Simulation summary

O vacancy with extra H and F, near the a-Al$_2$O$_3$/a-InGaZnO$_4$ interface, at a depth of 1.2 Å in amorphous Al$_2$O$_3$ from interface 1; HSE06 (remark: one site in one model; includes a wider rearrangement of the stack; a lower structure may be missing; not checked against measurements); passivation reaction energy (negative if exothermic) exchanging atoms with H2 molecules and F2 molecules (Fermi level at mid-gap of amorphous InGaZnO4): -3.99 eV; passivation reaction energy (negative if exothermic) from HF (Fermi level at mid-gap of amorphous InGaZnO4): -1.09 eV
an O vacancy with added H and F near the interface of amorphous HfO2 on amorphous InGaZn4O7, 0.6 Å into the amorphous InGaZn4O7 from interface 1; HISS (remark: one site in one model; a nearby site is lower; a lower state of another sort isn't counted; includes a wider rearrangement of the stack; a lower structure may be missing; not checked against measurements); passivation reaction energy (negative if exothermic) exchanging atoms with H2 molecules and F2 molecules (Fermi level at mid-gap of amorphous InGaZn4O7): -5.13 eV; passivation reaction energy (negative if exothermic) from HF (Fermi level at mid-gap of amorphous InGaZn4O7): -2.09 eV
an O vacancy with added H and F near the interface of amorphous SiO2 on amorphous InGaZnO4 (model 2), 0.5 Å into the amorphous InGaZnO4 from interface 2; HSE06 (remark: one site in one model; the defect moves or rebonds away from this site; a lower structure may be missing; not checked against measurements); passivation reaction energy (negative if exothermic) exchanging atoms with H2 molecules and F2 molecules (Fermi level at mid-gap of amorphous InGaZnO4): -4.35 eV; passivation reaction energy (negative if exothermic) from HF (Fermi level at mid-gap of amorphous InGaZnO4): -1.45 eV
O vacancy with extra H and F, near the a-Al$_2$O$_3$/a-In$_3$GaZn$_2$O$_8$ interface, at a depth of 0.4 Å in amorphous Al$_2$O$_3$ from interface 1; HISS (remark: one site in one model; a lower structure may be missing; not checked against measurements); passivation reaction energy (negative if exothermic) exchanging atoms with H2 molecules and F2 molecules (Fermi level at mid-gap of amorphous In3GaZn2O8): -4.70 eV; passivation reaction energy (negative if exothermic) from HF (Fermi level at mid-gap of amorphous In3GaZn2O8): -1.66 eV